First-principles data

Compound & Case & Method & Remark & Result \\
\hline
α-cristobalite SiO2(101) at a single-silanol coverage of 4.9 groups/nm² & etch step (*O)3Si(SH) + H2O(g) → (*O)3Si(OH) + H2S(g) (H2O replacing SH), 1.63 nm² cell & r²SCAN+rVV10 & - & highest occupied eigenvalue of the reacted slab, referenced to the vacuum level, with no gas-phase products present -8.31 eV; position of the slab's lowest empty electronic level after the step and loss of any gaseous product (vacuum level set to zero) -1.60 eV; change in supercell dipole along the outward surface normal, from the pre-reaction surface to the post-reaction surface free of gaseous products 0.07 e Å \\
Si(100)-2×1 saturated with coadsorbed NH2 and H (one pair per dimer, all NH2 on one side of the row) & reaction N-H* + Zr(NMe2)4 → N-Zr(NMe2)3* + HNMe2 (first ligand exchange), 1.18 nm² cell & r²SCAN+rVV10 & its k-points omit Γ, so the gap may be too wide & highest occupied level of the slab relative to the vacuum level before the reaction -4.53 eV; lowest unoccupied orbital energy of the unreacted slab on the vacuum scale -3.01 eV; E_HOMO (slab, vs. vacuum, after reaction, any gas product removed) -4.08 eV \\